Mg2SnSiN4 [I-4]; MACE-MPA-0 (machine-learned potential); bulk elastic modulus: 140 GPa
Pd2Pt3 [R-3m, no. 166]; MACE-MPA-0 (machine-learned potential); bulk elastic modulus: 213 GPa
InGaNAs [P3m1]; PET-MAD-S 1.6 (machine-learned potential); bulk elastic modulus: 78 GPa
C2LiMgNaO6 [R3, no. 146]; DFT (PBE); bulk elastic modulus: 50 GPa
As4ScTh3 [Pm-3m, no. 221]; DFT (PBEsol); bulk elastic modulus: 103 GPa
Ga6As5Sb [R3]; GFN1-xTB (tight binding); bulk elastic modulus: 56 GPa
Cs2CdF4 [I4/mmm]; PBE+D3(BJ); bulk elastic modulus: 39 GPa
Al6As2PSb3 [P31m, no. 157]; DFT (PBE); bulk elastic modulus: 58 GPa
Ge2Si3Sn [P3m1, no. 156]; PET-OMAD-S (machine-learned potential); bulk elastic modulus: 68 GPa
Mo5W2 [C2/m, no. 12]; MACE-MPA-0 (machine-learned potential); bulk elastic modulus: 327 GPa
ilmenite-type zinc metasilicate; SevenNet-0 (machine-learned potential); bulk elastic modulus: 180 GPa; vs measured: bulk modulus 216 GPa (ilmenite, static compression XRD)
AlGa2In2N6Sc [P1, no. 1]; PET-OMat-S+D3(BJ) (machine-learned potential); bulk elastic modulus: 154 GPa
NaLiSc2F8 [P2/m]; SevenNet-0 (machine-learned potential); bulk elastic modulus: 59 GPa
CGe2Si5 [P-42m, no. 111]; PET-OMAD-S (machine-learned potential); bulk elastic modulus: 102 GPa
Al3As4In [P-43m, no. 215]; DFT (PBE); bulk elastic modulus: 62 GPa
MgSe2Zn [R3m, no. 160]; MACE-MPA-0+D3(BJ) (machine-learned potential); bulk elastic modulus: 56 GPa